First-principles data

Tm3U2O10 [No. 12] by r2SCAN+U -> abs(m_s) on U (SOC, no 4f moments) 0.48 μ_B, net non-4f spin moment including spin–orbit interaction 0.86 μB per formula unit
Nd2Co(SO4)2(TeO3)2 [No. 2] by r2SCAN+U -> abs(m_s) on Co (SOC, no 4f moments) 2.64 μ_B, net non-4f spin moment including spin–orbit interaction 3.00 μB per formula unit
NdCoSb2 [P4/nmm] by DFT-r2SCAN -> abs(m_s) on Co (SOC, no 4f moments) 1.41 μ_B
Pr3Mn4Sn4 [Immm] by DFT-r2SCAN -> abs(m_s) on Mn (SOC, no 4f moments) 4.02 μ_B
Pb2DyUS6 [No. 146] by r2SCAN+rVV10 -> abs(m_s) on U (SOC, no 4f moments) 1.13 μ_B
Nd3MnBi5 [No. 193] by r2SCAN+rVV10 -> abs(m_s) on Mn (SOC, no 4f moments) 4.20 μ_B, net non-4f spin moment including spin–orbit interaction 4.07 μB per formula unit
Sm2US5 [Pnma] by DFT-r2SCAN -> abs(m_s) on U (SOC, no 4f moments) 1.76 μ_B, net non-4f spin moment including spin–orbit interaction 1.88 μB per formula unit
Na3Er2PuS6 [C2/m] by DFT-r2SCAN -> abs(m_s) on Pu (SOC, no 4f moments) 4.55 μ_B
NdMnSbO [No. 129] by DFT-r2SCAN -> abs(m_s) on Mn (SOC, no 4f moments) 4.04 μ_B
SmMnSbO [No. 129] by DFT-r2SCAN -> abs(m_s) on Mn (SOC, no 4f moments) 4.01 μ_B
PmScNpO6 [No. 163] by DFT-r2SCAN -> abs(m_s) on Np (SOC, no 4f moments) 0.97 μ_B, net non-4f spin moment including spin–orbit interaction 0.94 μB per formula unit